Simulation summary

| Formula | Symmetry | Functional | Result | experiment |
|---|---|---|---|---|
| theta-Al2O3 | - | GW (G0W0 from r2SCAN) | calculated bandgap energy 8.07 eV | band gap = 7.4 eV (θ) |
| ZrRb2As2 | Ibam | r2SCAN, of the electrons alone, at long wavelengths | optical refractive index 2.436; optical anisotropy Δn 0.999 | - |